* ordered CsMg0.5Cd0.5P (No. 115), F_i⁰, 24-atom cell, μi = μi(pure element): HSE (remark: doubtful: it includes the strain energy of another functional's geometry) ΔEf -3.14 eV